First-principles data

## LaYGaAl [F-43m], substitutional zinc impurity at the aluminum site (Zn_Al), 1/16 substitution
r²SCAN+SOC results
energy of substitution: -0.02 eV

## CaAgAl6 [P4/mmm], Ga substituting for Al (4-fold site), 1 in 24
LDA results
remark: doubtful: it includes the strain energy of another functional's geometry
energy of substitution: 0.01 eV

## InAl5N4P2 [Cm], Ge substituting for Al (site 3 of 5), 1 in 15
MACE-MPA-0 (machine-learned potential) results
energy of substitution: 2.13 eV

## Ca3PtZn8 [R-3m], substitutional copper impurity at the zinc site (Cu_Zn) (6-fold site), 1/32 substitution
vdW-DF-cx results
remark: doubtful: it includes the strain energy of another functional's geometry
energy of substitution: -0.03 eV

## ordered Sc0.375Ga0.125Al0.5N [Cm], substitutional strontium impurity at the scandium site (Sr_Sc) (site 1 of 3), 1/6 substitution
r²SCAN+D3(BJ)-ATM results
energy of substitution: 5.14 eV

## cubic titanium trialuminide, substitutional cadmium impurity at the titanium site (Cd_Ti), 1/8 substitution
LDA results
remark: doubtful: it includes the strain energy of another functional's geometry
energy of substitution: 2.66 eV

## PbTi3O7 [P21/m], substitutional tantalum impurity at the titanium site (Ta_Ti) (site 3 of 3), 1/12 substitution
GGA-PBEsol results
energy of substitution: 1.15 eV

## Si4GeSn3 [Pmm2], Co substituting for Si (site 3 of 3), 1 in 16
LDA results
remark: doubtful: it includes the strain energy of another functional's geometry
energy of substitution: 0.57 eV

## kesterite-type copper zinc germanium sulfide, substitutional chromium impurity at the germanium site (Cr_Ge), 1/4 substitution
r²SCAN results
energy of substitution: -0.54 eV

## Ba3Mg4La [P4/mmm], Ca substituting for La, 1 in 4
r²SCAN+D3(BJ)-ATM results
energy of substitution: 0.07 eV

## ordered Ga0.875Al0.125Te0.25Se0.75 [P3m1], substitutional cadmium impurity at the gallium site (Cd_Ga) (site 3 of 7), 1/28 substitution
rVV10 results
energy of substitution: 0.79 eV

## CaYAuGe [F-43m], substitutional silicon impurity at the germanium site (Si_Ge), 1/8 substitution
GGA-PBEsol results
energy of substitution: 0.42 eV